[PW91] AgPb (P4/mmm, No. 123) (remark: doubtful: it includes the strain energy of another functional's geometry): energy of mixing from Pb and Ag in the Fm-3m structure = 98.07 meV/atom